| Formula | Space group | Theory | Calculated minimum direct energy gap [eV] | Calculated SOC-corrected band gap [eV] |
|---|---|---|---|---|
| Cu₂CdSnTe₂S₂ | No. 5 | HSE | 0.89 | 0.79 |